Computed values

single oxygen vacancy near the interface between (100)-oriented orthorhombic Hf₀.₅Zr₀.₅O₂ and the amorphous Al₂O₃ beneath it, 5.9 Å into the orthorhombic Hf0.5Zr0.5O2 from interface 1, total charge +1, reaction: H in the O vacancy → the vacancy + H on a nearby anion by HSE06 + transition-state theory with a kT/h prefactor (remark: one path at one site in one model; not checked against measurements) => log10 of the zero-point-corrected forward rate per second (at 125 °C) -23.7, log10 of the zero-point-corrected forward rate per second (at 400 °C) -8.5
undercoordinated Ge atom (three bonds to Si, one dangling bond) near the boundary between SiO₂ and the (001) surface of relaxed Si₀.₇₅Ge₀.₂₅, 0.5 Å into the Si0.75Ge0.25 from interface 2, total charge 0, reaction: Ge• + H2O → Ge-OH + H by r2SCAN + transition-state theory with a kT/h prefactor (remark: one path at one site in one model; the released atom ends up bonded, not free; the reactants have a lower arrangement; not checked against measurements) => log10 of the zero-point-corrected forward rate per second (at 125 °C) 3.6, log10 of the zero-point-corrected forward rate per second (at 400 °C) 7.6
a Si dangling bond (backed by three O) near the interface of SiO2 on Si(001), 3.1 Å into the amorphous SiO2 from interface 1, total charge 0, reaction: Si• + HF → Si-F + H by LC-ωPBE + transition-state theory with a kT/h prefactor (remark: one path at one site in one model; not checked against measurements) => log10 of the zero-point-corrected forward rate per second (at 125 °C) 3.3, log10 of the zero-point-corrected forward rate per second (at 400 °C) 7.4
oxygen vacancy near the interface of silicon (001) with HfSiO₄, 2.7 Å into the amorphous HfSiO4 from interface 1, the upper (001) face of Si against HfSiO4, total charge +1, reaction: H in the O vacancy → the vacancy + H on a nearby anion by HISS + transition-state theory with a kT/h prefactor (remark: one path at one site in one model; not checked against measurements) => log10 of the zero-point-corrected forward rate per second (at 125 °C) -11.8, log10 of the zero-point-corrected forward rate per second (at 400 °C) -1.4
a regular Si-O bond near the interface of SiO2 on the polar faces of 4H-SiC (model 3), 0.2 Å into the amorphous SiO2 from interface 1, the Si face, (0001), of 4H-SiC against SiO2, total charge 0, reaction: Si-O + H2O → Si-OH + H-O by HISS + transition-state theory with a kT/h prefactor (remark: one path at one site in one model; a route with other bond changes is lower; an end point may not be fully relaxed; HSE06 and r2SCAN have different tops; r2SCAN's zero-point terms may not suit the hybrids; not checked against measurements) => log10 of the zero-point-corrected forward rate per second (at 125 °C) -6.2, log10 of the zero-point-corrected forward rate per second (at 400 °C) 1.8, log10 of the zero-point-corrected reverse rate per second (at 125 °C) -9.4, log10 of the zero-point-corrected reverse rate per second (at 400 °C) -0.1